First-principles data

Task: estimate the PET-MAD-S 1.6 (machine-learned potential) result for SrRhIrGe$_2$ in I$\bar{4}$m2 (+1.5% biaxial strain in (110), no Poisson relaxation).
Answer: energy relative to the unstrained cell 5.178 meV/atom and mean in-plane stress, positive in tension 2.787 GPa

Task: estimate the r2SCAN result for La$_4$NiO$_8$ in Cmmm (+4.5% [010]/[001] shear strain).
Answer: energy relative to the unstrained cell 1.161 meV/atom and shear stress 3.127 GPa